FeGa4 (P4/mmm) | PBEsol | density: 6.778 g/cm³ | mean distance to the nearest neighbour: 2.474 Å | lattice constant a: 5.606 Å | lattice constant c: 2.609 Å | mean distance from the Ga site to its 2 nearest neighbours: 2.474 Å
GdCoPb5 (P4/mmm, #123), under biaxial strain of +1% in the (001) plane | SevenNet-l3i5 (machine-learned potential) | energy relative to the unstrained cell: 1.033 meV/atom | mean in-plane stress, positive in tension: 0.596 GPa